Cu6ZnGe [P-6m2], neutral Cu vacancy (site 1 of 2), 24-atom cell, from the pure elements; PET-OMat-S (machine-learned potential); defect formation enthalpy ΔH$_{f}$: 0.61 eV
PtPd2NiSi4 [Pm], neutral Pd vacancy (next to 2 Pd, 2 Pt and 6 Si), 32-atom cell, from the pure elements; RPBE (remark: doubtful: it includes the strain energy of another functional's geometry); defect formation enthalpy ΔH$_{f}$: 1.89 eV
InGaAl₄Sb₆ [#156], neutral In_Sb (site 1 of 6), 36-atom cell, from the pure elements; DFT-PBE (remark: doubtful); defect formation enthalpy ΔH$_{f}$: 1.93 eV
ordered Hf$_{0.5}$Zr$_{0.25}$Ti$_{0.25}$O$_{2}$ [C2/m], point defect Va$_{Hf}^{0}$, 36 atoms per supercell, pure elements as reference; PET-OMat-S+D3(BJ) (machine-learned potential); defect formation enthalpy ΔH$_{f}$: 16.99 eV
Ba$_{2}$CuO$_{2}$Cl [R-3m], point defect Va$_{Cu}^{0}$, 24 atoms per supercell, pure elements as reference; DFT-PBEsol; defect formation enthalpy ΔH$_{f}$: 1.92 eV
ordered HfGe$_{0.5}$Si$_{0.5}$O$_{4}$ [C2], point defect Va$_{O}^{0}$ (next to 1 Ge), 24 atoms per supercell, pure elements as reference; DFT-PBE (remark: doubtful: it relaxed to a cell whose proportions differ from the given one's by over 8%); defect formation enthalpy ΔH$_{f}$: 3.77 eV
Na$_{3}$Cl$_{2}$Br [I4/mmm], point defect Va$_{Na}^{0}$ (next to 4 Br and 2 Cl), 30 atoms per supercell, pure elements as reference; DFT-r2SCAN; defect formation enthalpy ΔH$_{f}$: 5.01 eV
B2 CoFe [Pm-3m], point defect Va$_{Co}^{0}$, 32-site supercell, μ_Co at the Co-rich limit; DFT-PBEsol; defect formation enthalpy ΔH$_{f}$: 1.64 eV